Computed values

Calculations on a (101̄0)-oriented surface of 2H-carborundum (H-capped slab of thickness 10.7 Å) with WC yield an ionisation energy of 4.91 eV. Calculations on a (100)-oriented surface of Sc₂Ni₂In [P4/mbm] (3.5 Å thick layer) with PBEsol yield a surface energy σ of 1.59 J/m2. With PBEsol, we obtain for a neutral Ti vacancy (site 1 of 2) in Ti₃CN₂ [C2/m] (simulation box of 30 atoms) a mean density of states in a window of roughly ±0.4 eV centred on EF of 0.271 states/eV per atom. With LDA, we obtain for ordered GeSe₀.₇₅S₀.₂₅ [R3m] (remark: doubtful: it includes the strain energy of another functional's geometry) a formation enthalpy of -0.20 eV per atom.